First-principles data

crystal	symmetry	system	method	density of electronic states g(E) within roughly 0.2 eV on either side of the Fermi level [states/eV per atom]
hexagonal LuAuSi	P-6m2	uniaxial strain ε = +2.25% along [0001]	vdW-DF-cx	0.333
hexagonal NiAuPd₃Al	P-6m2	-	r2SCAN meta-GGA	0.426